## isolated neutral Te–Pt atom pair, lowest electronic state found, spin-unrestricted
scalar-relativistic ωB97M-V results
remark: unlike r2SCAN's
net number of unpaired spins (0.4 Å apart): 0.00
net number of unpaired spins (1.2 Å apart): 0.00

## gaseous TaS, name: tantalum monosulfide
ωB97M-V//ωB97X-D3(BJ) results
remark: spin-contaminated
Ta 5d share of the extra electron's orbital in the relaxed anion: 99 %
root-mean-square radius of the extra electron's orbital in the relaxed anion: 1.4 Å

## aqueous-phase Si–N bond breaking by HCl in silicon nitride modeled by the Si(NH2)2F-NHSiH3 cluster, 3 further explicit waters, etchant at 1 mol/L, its parts already together, an alternative to the lowest path found, associative path
DLPNO-CCSD(T)/CBS//B3LYP-D4 plus ωB97M-V/SMD solvation results
remark: this method missed its lab check; ωB97M-V's Si-N barriers are far below those from measured etch rates
Gibbs energy barrier at 25 °C (largest rise from the reactants or any minimum reached first): 117.9 kJ/mol

## coherently strained In0.5Al0.5As on In0.5Ga0.5As(001), interface 1
HSE06 results
remark: the alloy is an ordered stand-in; not checked against measurements
conduction band offset (CBM of In0.5Al0.5As less that of In0.5Ga0.5As): 0.60 eV

## an adatom of H on free-standing monolayer WSe2 (2H) under 4% biaxial tension
HSE06 results
remark: depends on the cell's size; the same atoms are lower as another defect; not checked against measurements
formation energy when neutral (from H2 gas): 1.76 eV

## CH3CHCHN(CH3)CH3* fragmentation step giving N(CH3)2* + CH3CHCH* on a NiSi(111) slab with an Ni/Si mixed termination
RPBE//rev-vdW-DF2 results
activation barrier from the adsorbed reactant: 0.81 eV
energy of the transition state relative to the gas-phase reactant: 0.35 eV

## methylated a-SiO2 (SiOCH model) with 2.8 Si-CH3 and 1.4 OH per nm², reaction O-H* + MoOF4 → O-MoF4(OH)*, 1.45 nm² cell, gas at 10 Pa
transition-state theory on HSE06-D3(BJ)//r2SCAN+rVV10 results
remark: r2SCAN+rVV10 missed its lab check on sticking probabilities; a higher saddle may lie on the way; an unconfirmed saddle; one patch of a glass that a learned potential made; the slab may have a lower form; with estimated vibrations
log10 of the rate constant of the reaction from the adsorbed state in s⁻¹ (250 °C): -2.2

## Cl on O's site in amorphous In-Ga-Zn oxide (In:Ga:Zn = 4:1:1), at an O site originally bonded to Zn at 1.96 Å, In at 2.09 Å, In at 2.14 Å, In at 2.20 Å, Fermi level at the conduction band minimum, against ½Cl2 and ½O2
HSE06 (relaxed in HSE06) results
remark: a learned potential made the glass; not checked against measurements; one site in one model; the ion has left its site, so it's more like an interstitial near a neutral vacancy; includes a lasting rearrangement of the glass
formation energy (charge -1): 3.60 eV